Computed values

amorphous InGaZnO4 (cooled at 3 K/ps), Ga atom (bonded to 4 O; 2.82 Å from the defect) at an O vacancy holding two H (charge 0; as two H on metals; the missing O was bonded to 2 In, 1 Ga and 1 Zn; nearest metals Ga at 1.7 Å, Zn at 2.0 Å, In at 2.2 Å, In at 2.6 Å and Zn at 3.3 Å)
functional: LAK on r2SCAN geometries
remark: such values missed their lab check; a learned potential made the glass
quadrupole coupling C_Q of ⁷¹Ga: -16.9 MHz